Calculated properties

Formula & System & Method & Remark & Result \\
\hline
reaction Al(EtCp)(CH3)* → Al(EtCp)* + CH3* on Al/Co-terminated CoAl(110) & - & r²SCAN+rVV10//rev-vdW-DF2 & this method puts whole depositions too far uphill; the slab's lower magnetic state isn't used & ΔE of reaction with adsorbates at infinite separation 0.23 eV \\
reaction Mo(N(CH3)2)2* + O* → Mo(CH3NCH2)(N(CH3)2)* + OH* on Mo(321) & - & r²SCAN+rVV10//rev-vdW-DF2 & this method puts whole depositions too far uphill & ΔE of reaction with adsorbates at infinite separation -0.15 eV \\
BPSG oxide with atomic ratios B/Si = 3/14 and P/Si = 2/14 (simulation cell Si$_{28}$B$_{6}$P$_{4}$O$_{75}$) & reaction B-O + HCl → B-Cl + H-O of one molecule with one B-O bond, lowest value found among bonds of this type & PBE0-D3(BJ) on r²SCAN+rVV10 geometries & the same calculation in r2SCAN+rVV10 missed its lab check on reaction energies; the glass is a bond-switching model; the attacked bond doesn't fully break & E(product) − E(empty glass) − E(free molecule) -0.49 eV \\
the reaction CHCHO* → C2H2* + O* on Ir(211) & - & RPBE//rev-vdW-DF2 & not checked against measurements & ΔE of reaction with adsorbates at infinite separation -0.42 eV \\
a-SiO$_{2}$ (4.1 OH/nm²) & reaction [C5H12O2Si]H* + RuO4 → [C5H12O2Si]ORuO2(OH)* at a full inhibitor layer of trimethoxy(propyl)silane (bound by Si(nPr)(OMe)3 + H* → SiC5H13O2* + CH4O; 2.8 per nm²), less one molecule per cell,, 1.45 nm² periodic slab model & HSE06-D3(BJ)//r²SCAN+rVV10 & not checked against measurements; one patch of a glass that a learned potential made; the slab has a lower form & reaction energy from the separated reactants to the adsorbed products -2.45 eV \\
reaction Ni(CH3C(CH2)CH3)Cl* → NiCl* + CH3C(CH2)CH3* on Al/Ni-terminated NiAl(110) & - & rev-vdW-DF2 & this method puts whole depositions too far uphill & ΔE of reaction with adsorbates at infinite separation 0.75 eV \\
H abstraction from N$_{2}$H$_{4}$* forming NH$_{2}$NH* and H* on Ru(0001) functionalized with 2.5 acac per nm² & 1.59 nm² cell, acac: acetylacetonate & optB88-vdW//rev-vdW-DF2 & not checked against measurements & ΔE of reaction with adsorbates at infinite separation 0.22 eV \\
step in which surface-bound Al(N(CH$_{3}$)$_{2}$)3 and ScBr$_{3}$ react to leave Al(N(CH$_{3}$)$_{2}$)3Br and ScBr$_{2}$ bound to the (111) face of Al$_{3}$Sc terminated by aluminum and scandium & - & r²SCAN+rVV10//rev-vdW-DF2 & this method puts whole depositions too far uphill & ΔE of reaction with adsorbates at infinite separation 0.80 eV \\
Cu$_{2}$O(100) with 5.6 bridging OH/nm² (model of native copper oxide) & reaction Ru(tmm)(CO)3 → Ru(tmm)(CO)2* + CO (Ru(tmm)(CO)3 = tricarbonyl(trimethylenemethane)ruthenium) at a full inhibitor layer of 3-hexyne (bound by hexyne + H* → C6H11*; 2.8 per nm²), 1.43 nm² periodic slab model & r²SCAN+rVV10 & not checked against measurements; the separated products may be too high & energy of the separated products relative to the separated reactants 1.89 eV \\
CNC(CH₂)NC* dissociation into CNCNC* and CH₂* on Ni(111) & - & r²SCAN+rVV10//rev-vdW-DF2 & not checked against measurements & ΔE of reaction with adsorbates at infinite separation 1.40 eV \\
amorphous Si3N4 with 4.3 NH2 and 4.3 NH per nm² & reaction N-H* + MoCp2H2 → N-MoH(C5H5)2* + H2 (MoCp2H2 = bis(cyclopentadienyl)dihydridomolybdenum) at a full inhibitor layer of acetylacetone (enol) (bound by Hacac + NH2* → C5H7O2* + NH3; 3.4 per nm²), less one molecule per cell,, 1.16 nm² cell & r²SCAN+rVV10 & not checked against measurements; its edge-sharing tetrahedra may be unusually reactive; one patch of a glass that a learned potential made; the separated products may be too high; the slab has a lower form & energy of the separated products relative to the separated reactants 0.99 eV \\
Si0.5Ge0.5(100)-(2×1), with one Cl on each dimer atom & etch step (*Si)2GeCl2 + H(g) → (*Si)GeHCl2 + *Si• (H• breaking the Ge-Si back bond, from the Ge side; once the site has reacted with 1 Cl2), at a site where one Ge atom starts bonded to Cl at 2.14, Cl at 2.24, Si at 2.37, Si at 2.46 Å, 1.22 nm² cell & HSE06-D3(BJ)//r²SCAN+rVV10 & not checked against measurements; includes the strain of a crowded layer; one random arrangement of the alloy & energy of reaction, separated reactants to product -1.84 eV; reaction energy relative to the separated reactants, at the most favorable site found -2.04 eV \\